Relaxed structures from a DFT study of Sc on Al's site in LaAlO3 (R-3c)

They can include metastable forms and reference structures, such as a clean host or a free molecule. Learned potentials proposed many of the starting structures, and made any amorphous part.

A periodic cell (Al31La32O96Sc, charge +1, net moment 1 μB), relaxed in HSE06:
160
Lattice="0 0 -13.0697 0 -12.3752 4.3566 -10.7172 6.1876 4.3566" pbc="T T T"
Al 0 -6.189 -10.888
Al -2.71 -1.487 -10.88
O -1.285 -2.248 -9.908
La -2.694 -4.671 -9.762
O -0.188 -4.672 -9.779
La -5.373 0.004 -9.791
O -2.849 -0.005 -9.782
La -0.006 0.004 -9.807
Al -2.679 -7.737 -8.711
Al -5.361 -3.094 -8.709
Al -0.003 -3.119 -8.732
O -2.49 -6.167 -7.659
La -10.643 3.095 -7.651
La -2.677 -10.802 -7.624
O -1.44 -8.651 -7.608
O -4.107 -8.34 -7.612
La 0.001 -6.188 -7.631
O -4.105 -4.011 -7.623
O -6.776 -3.714 -7.61
O -1.432 -3.696 -7.626
La -8.038 -1.55 -7.62
O -5.186 -1.545 -7.63
La -2.688 -1.543 -7.612
O -6.792 0.63 -7.609
O -1.443 0.62 -7.615
O -9.472 0.948 -7.619
O -4.122 0.939 -7.635
O -7.877 3.107 -7.647
La -5.362 3.082 -7.633
O -9.465 5.282 -7.619
Al -5.356 -9.281 -6.532
Al -0.004 -9.278 -6.536
Al -8.039 -4.634 -6.534
Al -2.679 -4.643 -6.541
Al -5.355 0.003 -6.535
Al -0.011 0.004 -6.548
Al -8.045 4.634 -6.533
O -3.921 -5.603 -5.484
O -8.248 -3.087 -5.473
La -5.357 -3.091 -5.481
O -1.232 -0.952 -5.467
O -9.284 -0.611 -5.453
O -3.9 -0.611 -5.488
O -9.309 3.677 -5.48
O -1.249 -10.217 -5.449
O -3.922 -9.896 -5.444
O -5.56 -7.742 -5.446
La -2.674 -7.745 -5.447
O -0.166 -7.743 -5.431
O -1.255 -5.269 -5.449
O -6.606 -5.247 -5.423
O -2.858 -3.108 -5.436
O -6.599 -0.932 -5.446
La -8.032 1.542 -5.445
O -5.526 1.537 -5.429
Al -2.679 -10.825 -4.351
Al -10.714 -6.179 -4.358
Al -5.337 -6.216 -4.361
Al -8.061 -1.544 -4.373
Al -2.652 -1.523 -4.38
Al -5.361 3.089 -4.354
O -2.482 -9.292 -3.259
La -0.002 -9.278 -3.265
O -4.094 -7.179 -3.3
O -1.418 -6.808 -3.265
La -8.077 -4.665 -3.278
O -5.059 -4.736 -3.274
La -2.603 -4.657 -3.309
O -10.549 -4.631 -3.283
O -6.874 -2.497 -3.325
O -1.414 -2.461 -3.256
O -9.498 -2.149 -3.277
O -4.038 -2.063 -3.293
O -7.856 0.005 -3.264
O -2.458 0.045 -3.303
La -5.366 0.054 -3.273
O -9.465 2.182 -3.266
O -4.098 2.19 -3.267
O -6.781 2.467 -3.263
La -8.051 4.628 -3.261
O -10.572 4.657 -3.342
O -6.783 -6.8 -3.242
Al -2.682 -7.742 -2.186
Sc -5.353 -3.081 -2.158
Al -8.039 1.554 -2.174
La -2.679 -10.815 -1.099
O -0.192 -10.834 -1.077
O -3.943 -8.653 -1.091
O -6.626 -8.384 -1.091
O -1.264 -8.344 -1.081
La -5.381 -6.263 -1.077
O -8.252 -6.235 -1.052
O -2.886 -6.173 -1.117
O -1.202 -4.053 -1.067
O -9.288 -3.729 -1.105
O -0.157 -1.554 -1.073
La -8.086 -1.526 -1.076
La -2.612 -1.441 -1.129
O -9.299 0.622 -1.098
O -3.932 0.628 -1.11
O -6.625 0.976 -1.06
La -10.707 3.092 -1.098
O -8.23 3.102 -1.093
O -6.637 -4.135 -1.021
O -5.625 -1.448 -1.028
O -3.786 -3.59 -0.875
Al -0.003 -9.274 -0.001
Al -8.062 -4.667 0.022
Al -2.636 -4.72 0.003
Al -10.712 -0.001 -0.003
Al -5.372 0.032 0.023
Al -8.037 4.638 -0.003
O -1.419 -9.866 1.109
O -5.197 -7.733 1.081
La -2.689 -7.75 1.103
O -6.822 -5.587 1.141
O -1.436 -5.567 1.11
O -4.106 -5.269 1.102
O -9.491 -5.244 1.094
O -7.868 -3.081 1.084
La -5.395 -3.098 1.149
O -2.511 -3.083 1.087
O -9.46 -0.908 1.092
O -4.103 -0.929 1.087
O -6.788 -0.581 1.146
O -1.439 -0.603 1.085
O -10.548 1.557 1.069
La -8.04 1.556 1.091
O -5.156 1.559 1.092
O -6.79 3.708 1.093
O -9.463 4.031 1.088
Al -2.671 -10.808 2.169
Al -5.367 -6.195 2.186
Al -8.043 -1.541 2.187
Al -10.705 3.092 2.176
O -9.29 -6.816 3.241
O -9.266 2.471 3.246
O -1.252 -11.464 3.256
La -5.361 -9.271 3.277
O -2.855 -9.288 3.284
La -0.003 -9.279 3.26
O -6.603 -7.126 3.285
O -1.251 -7.135 3.257
O -3.936 -6.825 3.267
La -8.046 -4.643 3.272
O -5.533 -4.645 3.278
O -9.304 -2.477 3.253
O -3.941 -2.475 3.255
O -6.622 -2.182 3.275
La -10.692 -0.018 3.266
O -8.223 -0.014 3.3
O -6.599 2.149 3.267
Al -8.031 1.543 4.355
La -10.693 -6.175 5.426
O -7.863 -6.183 5.443
O -9.462 -4.02 5.431
O -10.526 -1.53 5.433
La -5.364 -6.192 5.451
La -8.033 -7.731 7.611
O -9.287 -5.567 7.622

A periodic cell (Al31La32O96Sc), relaxed in HSE06:
160
Lattice="0 0 -13.0697 0 -12.3752 4.3566 -10.7172 6.1876 4.3566" pbc="T T T"
Al -2.675 -1.549 -10.886
O -0.203 -4.642 -9.801
O -1.252 -2.147 -9.778
La -5.358 -0.001 -9.8
O -2.863 0.007 -9.811
La -0.01 -0.002 -9.793
Al -0.001 -3.094 -8.712
Al -2.68 1.546 -8.713
La -2.674 -10.828 -7.62
O -1.453 -8.669 -7.61
O -2.483 -6.178 -7.647
La -0.007 -6.18 -7.632
O -4.107 -4.017 -7.626
O -6.783 -3.715 -7.623
O -1.424 -3.705 -7.612
O -5.183 -1.549 -7.625
La -2.68 -1.549 -7.625
O -6.795 0.619 -7.616
O -1.439 0.599 -7.626
O -9.477 0.946 -7.622
O -4.124 0.938 -7.644
La -10.708 3.096 -7.617
O -7.855 3.097 -7.631
La -5.362 3.084 -7.632
O -9.463 5.266 -7.627
Al -0.008 -9.279 -6.537
Al -2.679 -4.646 -6.539
Al -5.355 0.003 -6.539
Al 0 0 -6.534
Al -8.044 4.635 -6.532
O -5.567 -7.744 -5.45
La -2.673 -7.741 -5.452
O -3.926 -5.612 -5.494
O -8.258 -3.078 -5.492
La -5.359 -3.094 -5.482
O -1.23 -0.949 -5.452
O -3.897 -0.593 -5.49
O -9.296 3.687 -5.462
O -1.248 -10.212 -5.439
O -3.922 -9.882 -5.444
O -0.173 -7.734 -5.443
O -9.292 -5.564 -5.444
O -1.255 -5.264 -5.441
O -6.616 -5.248 -5.441
O -2.867 -3.105 -5.442
O -6.598 -0.93 -5.444
O -9.283 -0.59 -5.449
O -5.533 1.546 -5.442
La -8.036 1.551 -5.448
Al -5.349 -6.217 -4.376
Al 0 -6.188 -4.356
Al -8.069 -1.54 -4.377
Al -2.659 -1.524 -4.376
Al -5.359 3.094 -4.356
O -2.482 -9.299 -3.252
La -0.003 -9.277 -3.264
O -4.097 -7.169 -3.294
O -6.789 -6.803 -3.253
O -1.422 -6.815 -3.266
La -8.078 -4.67 -3.276
O -5.101 -4.73 -3.328
La -2.634 -4.66 -3.276
O -10.549 -4.642 -3.268
O -6.903 -2.498 -3.329
O -1.429 -2.478 -3.256
O -9.517 -2.148 -3.291
O -4.069 -2.053 -3.325
O -7.855 0.001 -3.255
La -5.364 0.049 -3.276
O -2.459 0.036 -3.293
O -9.465 2.161 -3.276
O -4.103 2.176 -3.269
O -6.782 2.47 -3.268
O -10.517 4.642 -3.267
La -8.041 4.632 -3.26
Al -2.678 -7.743 -2.18
Sc -5.359 -3.094 -2.178
Al -8.04 1.555 -2.175
La -2.677 -10.82 -1.095
O -0.201 -10.83 -1.088
O -3.936 -8.657 -1.088
O -6.615 -8.363 -1.086
O -1.253 -8.349 -1.08
O -8.259 -6.224 -1.062
La -5.354 -6.237 -1.079
O -2.863 -6.188 -1.1
O -1.201 -4.04 -1.065
O -9.289 -3.71 -1.099
La -8.084 -1.527 -1.08
La -2.64 -1.518 -1.079
O -0.169 -1.546 -1.087
O -9.296 0.627 -1.089
O -3.929 0.615 -1.103
O -6.621 0.981 -1.061
La -10.715 3.089 -1.092
O -8.236 3.111 -1.104
O -6.649 -4.135 -1.031
O -3.815 -3.69 -1.027
O -5.617 -1.458 -1.028
Al 0 -9.282 0
Al -8.059 -4.664 0.021
Al -2.649 -4.647 0.021
Al -5.369 0.03 0.021
Al 0 0 0.001
Al -8.038 4.641 0.001
O -1.422 -9.875 1.107
O -5.185 -7.734 1.086
La -2.682 -7.739 1.093
O -6.821 -5.595 1.135
O -1.435 -5.598 1.094
O -4.12 -5.258 1.089
O -9.488 -5.239 1.097
O -7.851 -3.083 1.086
La -5.359 -3.094 1.126
O -2.46 -3.11 1.136
O -9.463 -0.923 1.085
O -4.102 -0.94 1.085
O -6.792 -0.576 1.138
O -1.426 -0.624 1.088
O -10.545 1.546 1.087
La -8.045 1.553 1.096
O -5.151 1.556 1.095
O -6.796 3.694 1.089
O -9.47 4.024 1.084
Al -2.673 -10.823 2.176
Al -5.363 -6.191 2.184
Al 0 -6.188 2.179
Al -8.039 -1.542 2.184
Al -10.709 3.091 2.181
Al -5.359 3.094 2.179
O -1.255 -11.454 3.272
La -5.356 -9.272 3.276
O -2.863 -9.285 3.276
La -0.01 -9.284 3.261
O -6.594 -7.126 3.289
O -1.241 -7.134 3.266
O -9.279 -6.787 3.27
O -3.923 -6.807 3.26
La -8.038 -4.639 3.27
O -5.535 -4.639 3.269
La -2.681 -4.642 3.27
O -9.294 -2.483 3.257
O -3.935 -2.473 3.268
O -6.611 -2.171 3.27
La -10.711 -0.007 3.276
O -8.235 -0.01 3.291
O -6.599 2.146 3.267
O -9.265 2.482 3.254
La -8.044 4.64 3.265
Al -2.68 -7.734 4.356
Al -5.359 -3.094 4.357
Al -8.038 1.546 4.358
O -4.119 -8.334 5.447
La -10.708 -6.186 5.438
La -5.36 -6.187 5.444
O -9.466 -4.041 5.422
O -10.515 -1.546 5.445
La -8.036 -1.546 5.445
O -7.854 -6.194 5.455
Al -8.043 -4.639 6.53

A periodic cell (Al31La32O96Sc, charge +1, net moment 1 μB), relaxed in DD-r2SCAN (22.6% exact exchange):
160
Lattice="0 0 -13.0462 0 -12.3347 4.3487 -10.6821 6.1673 4.3487" pbc="T T T"
Al 0 -6.166 -10.865
Al -2.699 -1.475 -10.852
O -1.303 -2.266 -9.884
O -0.151 -4.649 -9.768
La -5.357 0.007 -9.769
O -2.809 0.002 -9.767
O -6.598 2.178 -9.783
La -2.686 -4.661 -9.737
Al -2.67 -7.712 -8.692
Al -5.344 -3.083 -8.69
Al -0.003 -3.106 -8.714
Al -8.004 1.539 -8.697
La -2.666 -10.765 -7.609
O -1.413 -8.598 -7.601
O -4.072 -8.348 -7.595
La -5.346 -6.172 -7.602
O -2.515 -6.153 -7.633
O -4.072 -3.972 -7.612
O -6.736 -3.734 -7.593
O -1.408 -3.72 -7.613
La -8.013 -1.544 -7.604
O -5.199 -1.543 -7.607
La -2.678 -1.538 -7.597
O -1.416 0.646 -7.607
O -6.748 0.654 -7.603
O -9.419 0.909 -7.603
O -4.086 0.903 -7.615
La -10.601 3.084 -7.633
O -7.883 3.091 -7.621
La -5.342 3.073 -7.614
O -9.414 5.287 -7.609
Al -5.338 -9.251 -6.517
Al -0.003 -9.247 -6.521
Al -8.012 -4.618 -6.518
Al -2.669 -4.627 -6.525
Al -5.338 0.004 -6.521
Al -0.011 0.005 -6.533
Al -8.018 4.621 -6.518
O -3.926 -5.547 -5.467
O -8.188 -3.073 -5.464
La -5.339 -3.08 -5.464
O -1.25 -0.91 -5.455
O -3.911 -0.634 -5.464
O -9.297 3.704 -5.464
La -0.004 -12.329 -5.438
O -1.266 -10.149 -5.439
O -3.93 -9.888 -5.423
O -5.509 -7.711 -5.442
La -2.666 -7.717 -5.434
O -0.138 -7.712 -5.424
O -9.275 -5.516 -5.436
O -6.604 -5.255 -5.406
O -1.268 -5.274 -5.432
O -2.812 -3.09 -5.434
O -6.6 -0.892 -5.437
O -9.275 -0.636 -5.434
La -8.007 1.537 -5.431
O -5.479 1.539 -5.425
Al -5.321 -6.196 -4.352
Al -8.034 -1.537 -4.363
Al -2.641 -1.518 -4.371
Al -2.669 -10.787 -4.34
Al -10.678 -6.158 -4.347
Al -5.343 3.08 -4.343
La -0.002 -9.249 -3.256
O -4.062 -7.13 -3.297
O -1.396 -6.812 -3.255
O -5.08 -4.729 -3.259
O -10.541 -4.62 -3.267
La -8.046 -4.646 -3.268
La -2.6 -4.639 -3.299
O -6.827 -2.457 -3.326
O -1.385 -2.427 -3.259
O -9.444 -2.175 -3.264
O -3.999 -2.099 -3.29
La -10.68 -0.001 -3.264
O -7.861 0.003 -3.25
La -5.347 0.048 -3.266
O -2.484 0.039 -3.284
O -9.415 2.2 -3.263
O -4.067 2.205 -3.263
O -6.74 2.429 -3.254
O -10.57 4.636 -3.323
La -8.024 4.614 -3.252
O -2.504 -9.263 -3.246
O -6.743 -6.814 -3.237
Al -2.673 -7.715 -2.18
Al -8.012 1.551 -2.167
Sc -5.329 -3.072 -2.148
La -2.669 -10.78 -1.093
O -0.158 -10.791 -1.08
O -3.947 -8.594 -1.086
O -6.62 -8.375 -1.08
O -1.278 -8.339 -1.071
O -8.19 -6.206 -1.057
La -5.366 -6.238 -1.069
O -2.849 -6.15 -1.118
O -1.222 -4.004 -1.066
O -9.282 -3.741 -1.089
La -8.054 -1.52 -1.073
O -0.129 -1.543 -1.075
La -2.607 -1.44 -1.126
O -9.285 0.651 -1.094
O -3.933 0.661 -1.1
La -10.672 3.086 -1.094
O -8.173 3.097 -1.093
O -6.642 -4.079 -1.014
O -5.57 -1.431 -1.035
O -6.621 0.951 -1.049
O -3.794 -3.595 -0.852
Al -0.003 -9.242 0.002
Al -8.038 -4.651 0.026
Al -2.628 -4.708 0.001
Al -10.677 0 0
Al -5.351 0.033 0.026
Al -8.01 4.624 0
O -1.398 -9.868 1.105
O -5.209 -7.711 1.089
La -2.678 -7.724 1.103
O -6.775 -5.541 1.131
O -1.409 -5.515 1.102
O -9.438 -5.264 1.097
O -4.069 -5.285 1.107
O -7.877 -3.076 1.095
O -2.527 -3.078 1.101
O -9.411 -0.88 1.087
O -4.066 -0.908 1.079
O -6.746 -0.618 1.143
O -1.414 -0.634 1.087
O -10.54 1.549 1.077
O -5.17 1.547 1.103
La -8.012 1.551 1.091
O -6.745 3.721 1.086
O -9.409 3.986 1.091
La -5.388 -3.087 1.151
Al -2.662 -10.771 2.169
Al -5.349 -6.174 2.186
Al -8.018 -1.535 2.187
Al -10.669 3.084 2.174
O -9.281 -6.818 3.247
O -1.263 -11.444 3.259
O -2.814 -9.25 3.272
La -5.344 -9.24 3.272
La -0.002 -9.245 3.258
O -6.604 -7.068 3.279
O -1.269 -7.072 3.254
O -3.945 -6.827 3.274
La -8.021 -4.627 3.272
O -5.483 -4.625 3.271
O -9.292 -2.432 3.254
O -3.947 -2.432 3.252
O -6.621 -2.199 3.28
La -10.657 -0.013 3.261
O -8.164 -0.006 3.287
O -9.256 2.439 3.252
La -10.659 -6.155 5.422
O -7.867 -6.166 5.442
O -9.413 -3.981 5.42
O -10.527 -1.528 5.434
La -8.004 -7.704 7.602

A periodic cell (Al31La32O96Sc), relaxed in DD-r2SCAN (22.6% exact exchange):
160
Lattice="0 0 -13.0462 0 -12.3347 4.3487 -10.6821 6.1673 4.3487" pbc="T T T"
Al -2.666 -1.543 -10.866
O -1.253 -7.08 -9.783
La -2.671 -4.627 -9.782
O -0.164 -4.626 -9.783
O -3.936 -2.438 -9.782
O -1.261 -2.17 -9.766
La -5.34 0 -9.782
O -2.819 0.005 -9.79
La -0.009 -0.003 -9.778
O -6.593 2.17 -9.783
Al -0.001 -3.084 -8.696
Al -2.671 1.541 -8.698
La -2.667 -10.791 -7.607
O -1.431 -8.614 -7.596
O -2.51 -6.16 -7.63
La -0.007 -6.161 -7.616
O -4.08 -3.977 -7.61
O -1.406 -3.723 -7.605
O -5.199 -1.544 -7.611
La -2.67 -1.543 -7.612
O -6.757 0.645 -7.602
O -1.418 0.628 -7.609
O -4.094 0.907 -7.63
La -10.675 3.084 -7.604
O -7.863 3.085 -7.615
La -5.344 3.075 -7.616
O -9.42 5.274 -7.611
Al -0.008 -9.249 -6.525
Al -2.67 -4.63 -6.528
Al -5.338 0.003 -6.528
Al 0 0 -6.523
Al -8.018 4.619 -6.52
O -3.925 -5.562 -5.476
O -8.194 -3.071 -5.477
La -5.341 -3.084 -5.471
O -3.902 -0.619 -5.478
O -1.259 -10.151 -5.429
O -3.924 -9.881 -5.437
O -5.511 -7.719 -5.441
La -2.666 -7.716 -5.441
O -0.141 -7.708 -5.433
O -9.275 -5.521 -5.432
O -6.608 -5.262 -5.438
O -1.263 -5.274 -5.434
O -2.82 -3.093 -5.436
O -6.593 -0.897 -5.435
O -1.242 -0.914 -5.44
O -9.269 -0.619 -5.443
La -8.011 1.545 -5.438
O -5.483 1.542 -5.433
O -9.278 3.705 -5.447
Al -5.333 -6.199 -4.37
Al -8.043 -1.533 -4.37
Al -2.648 -1.519 -4.37
Al 0 -6.167 -4.348
Al -5.341 3.084 -4.348
La -0.003 -9.249 -3.258
O -4.07 -7.114 -3.282
O -6.755 -6.812 -3.253
O -1.405 -6.817 -3.263
La -8.049 -4.652 -3.271
O -5.128 -4.716 -3.323
O -10.544 -4.627 -3.262
La -2.63 -4.644 -3.271
O -6.864 -2.453 -3.321
O -1.408 -2.443 -3.251
O -9.469 -2.17 -3.285
O -4.036 -2.081 -3.324
O -7.865 0.004 -3.253
La -5.346 0.045 -3.271
O -2.487 0.033 -3.284
O -9.422 2.183 -3.265
O -4.078 2.193 -3.261
O -6.747 2.436 -3.264
O -10.52 4.626 -3.261
La -8.015 4.618 -3.255
O -2.509 -9.266 -3.249
Al -2.669 -7.717 -2.176
Sc -5.341 -3.084 -2.174
Al -8.014 1.55 -2.172
La -2.668 -10.786 -1.093
O -0.163 -10.794 -1.087
O -3.936 -8.604 -1.084
O -6.605 -8.361 -1.087
O -1.261 -8.351 -1.083
O -8.195 -6.201 -1.064
La -5.337 -6.212 -1.077
O -2.818 -6.171 -1.095
O -1.214 -3.998 -1.063
O -9.275 -3.725 -1.097
La -8.053 -1.523 -1.077
La -2.634 -1.516 -1.077
O -0.139 -1.541 -1.085
O -9.278 0.649 -1.085
O -3.928 0.644 -1.094
O -6.612 0.947 -1.065
La -10.679 3.081 -1.09
O -8.174 3.099 -1.099
O -6.647 -4.086 -1.024
O -3.819 -3.715 -1.026
O -5.555 -1.451 -1.024
Al 0 -9.251 0
Al -8.035 -4.648 0.022
Al -2.64 -4.634 0.022
Al -5.35 0.031 0.022
Al 0 0 0
Al -8.012 4.626 0.001
O -1.405 -9.873 1.099
O -5.2 -7.71 1.085
La -2.671 -7.713 1.09
O -6.781 -5.549 1.131
O -1.414 -5.548 1.095
O -9.441 -5.254 1.092
O -4.09 -5.27 1.087
O -7.862 -3.075 1.088
La -5.341 -3.084 1.123
O -2.489 -3.097 1.129
O -9.42 -0.894 1.086
O -4.075 -0.905 1.09
O -6.758 -0.606 1.129
O -1.407 -0.647 1.084
O -10.541 1.541 1.085
La -8.017 1.548 1.094
O -5.172 1.551 1.093
O -6.759 3.713 1.089
O -9.424 3.983 1.082
Al -2.665 -10.787 2.173
Al -5.345 -6.171 2.18
Al 0 -6.167 2.175
Al -8.013 -1.537 2.18
Al -10.675 3.081 2.177
Al -5.341 3.084 2.175
O -9.251 2.446 3.249
O -1.263 -11.442 3.263
O -2.819 -9.253 3.267
La -0.008 -9.252 3.256
La -5.339 -9.243 3.268
O -6.589 -7.075 3.283
O -9.265 -6.796 3.261
O -3.926 -6.812 3.255
La -8.013 -4.625 3.265
O -5.484 -4.624 3.264
O -9.276 -2.445 3.257
O -6.603 -2.19 3.262
La -10.676 -0.006 3.268
O -8.173 -0.008 3.282
La -8.015 4.624 3.259
Al -2.671 -7.709 4.349
Al -5.341 -3.084 4.349
Al -8.012 1.541 4.35
O -4.09 -8.338 5.435
La -10.674 -6.165 5.43
O -7.864 -6.173 5.442
La -5.343 -6.168 5.434
O -9.422 -3.998 5.418
O -6.747 -3.73 5.434
O -10.519 -1.541 5.436
La -8.012 -1.541 5.434
O -9.43 0.912 5.436
Al -8.017 -4.624 6.518

A periodic cell (Al31La32O96Sc), relaxed in r2SCAN:
160
Lattice="0 0 -13.1111 0 -12.3986 4.3704 -10.7375 6.1993 4.3704" pbc="T T T"
Al -2.68 -1.551 -10.92
O -1.252 -7.128 -9.832
La -2.685 -4.651 -9.83
O -0.178 -4.65 -9.832
O -3.95 -2.459 -9.83
O -1.262 -2.17 -9.813
La -5.368 -0.001 -9.83
O -2.845 0.006 -9.84
La -0.009 -0.003 -9.826
O -6.62 2.17 -9.831
Al -0.001 -3.1 -8.739
Al -2.685 1.549 -8.741
O -2.512 -6.191 -7.669
La -0.007 -6.193 -7.654
La -2.685 -1.551 -7.65
O -4.123 0.921 -7.67
O -7.893 3.102 -7.654
La -5.371 3.091 -7.654
La -2.68 -10.848 -7.645
O -1.446 -8.668 -7.632
O -4.107 -4.007 -7.647
O -1.419 -3.732 -7.641
O -5.216 -1.552 -7.649
O -6.799 0.638 -7.638
O -1.433 0.62 -7.647
La -10.73 3.101 -7.642
O -9.474 5.293 -7.649
Al -0.008 -9.297 -6.557
Al -2.684 -4.654 -6.56
Al -5.366 0.003 -6.56
Al 0 0 -6.555
Al -8.059 4.644 -6.553
O -1.258 -10.213 -5.455
O -3.938 -9.92 -5.464
O -5.552 -7.759 -5.468
La -2.679 -7.756 -5.469
O -0.152 -7.748 -5.46
O -9.318 -5.558 -5.459
O -3.94 -5.602 -5.505
O -6.637 -5.278 -5.463
O -1.265 -5.292 -5.461
O -8.248 -3.085 -5.506
La -5.369 -3.1 -5.496
O -2.847 -3.11 -5.461
O -6.62 -0.912 -5.46
O -1.241 -0.93 -5.467
O -9.31 -0.611 -5.47
O -3.915 -0.612 -5.508
O -5.521 1.55 -5.46
La -8.052 1.554 -5.465
O -9.321 3.714 -5.475
Al -5.361 -6.231 -4.392
Al 0 -6.199 -4.37
Al -8.085 -1.541 -4.392
Al -2.662 -1.527 -4.392
Al -5.369 3.1 -4.37
O -2.51 -9.316 -3.264
La -0.004 -9.296 -3.274
O -4.097 -7.162 -3.3
O -6.795 -6.836 -3.269
O -1.418 -6.844 -3.28
O -10.589 -4.651 -3.278
La -8.09 -4.676 -3.286
O -5.141 -4.741 -3.34
La -2.645 -4.668 -3.287
O -6.907 -2.478 -3.337
O -1.423 -2.466 -3.265
O -9.525 -2.171 -3.303
O -4.064 -2.08 -3.341
O -7.894 0.002 -3.267
La -5.374 0.044 -3.286
O -2.488 0.034 -3.301
O -9.476 2.184 -3.282
O -4.104 2.195 -3.277
O -6.788 2.457 -3.281
La -8.056 4.641 -3.271
O -10.562 4.65 -3.277
Al -2.683 -7.757 -2.187
Sc -5.369 -3.1 -2.185
Al -8.056 1.558 -2.182
La -2.682 -10.841 -1.098
O -0.177 -10.85 -1.092
O -3.95 -8.657 -1.088
O -6.634 -8.395 -1.093
O -1.262 -8.383 -1.087
O -8.25 -6.234 -1.068
La -5.364 -6.244 -1.083
O -2.845 -6.202 -1.102
O -1.213 -4.029 -1.066
O -9.316 -3.734 -1.104
La -8.094 -1.532 -1.083
La -2.649 -1.524 -1.083
O -0.149 -1.549 -1.091
O -9.321 0.644 -1.09
O -3.943 0.636 -1.101
O -6.641 0.963 -1.07
La -10.735 3.096 -1.095
O -8.228 3.116 -1.106
O -6.674 -4.12 -1.028
O -3.831 -3.722 -1.032
O -5.597 -1.459 -1.03
Al 0 -9.299 0
Al -8.077 -4.673 0.022
Al -2.653 -4.658 0.022
Al -5.377 0.032 0.022
Al 0 0 0
Al -8.053 4.65 0.001
O -1.417 -9.913 1.106
La -2.686 -7.754 1.096
O -5.217 -7.749 1.09
O -6.824 -5.587 1.139
O -1.428 -5.589 1.101
O -9.497 -5.269 1.097
O -4.118 -5.288 1.09
O -7.891 -3.09 1.092
La -5.369 -3.1 1.127
O -2.49 -3.114 1.137
O -9.474 -0.908 1.092
O -4.102 -0.921 1.094
O -6.798 -0.598 1.136
O -1.42 -0.642 1.089
O -10.586 1.549 1.091
La -8.059 1.556 1.099
O -5.186 1.559 1.099
O -6.801 3.72 1.095
O -9.48 4.013 1.085
Al -2.679 -10.843 2.183
Al -5.373 -6.203 2.191
Al 0 -6.199 2.186
Al -8.055 -1.545 2.191
Al -10.73 3.097 2.188
Al -5.369 3.1 2.186
O -1.264 -11.492 3.279
La -5.367 -9.29 3.285
O -2.845 -9.301 3.285
La -0.008 -9.301 3.272
O -6.616 -7.121 3.301
O -9.306 -6.819 3.277
O -3.939 -6.838 3.269
La -8.054 -4.648 3.281
O -5.522 -4.648 3.28
O -9.319 -2.468 3.272
O -6.631 -2.193 3.278
La -10.731 -0.007 3.285
O -8.226 -0.009 3.3
O -9.292 2.468 3.263
La -8.058 4.648 3.275
Al -2.685 -7.749 4.37
Al -5.369 -3.1 4.371
Al -8.053 1.549 4.372
O -9.477 -4.029 5.444
O -4.118 -8.37 5.461
La -10.729 -6.197 5.457
O -7.893 -6.206 5.471
La -5.37 -6.199 5.461
O -6.788 -3.74 5.461
O -10.56 -1.549 5.463
La -8.053 -1.549 5.461
O -9.486 0.928 5.462
Al -8.058 -4.648 6.551
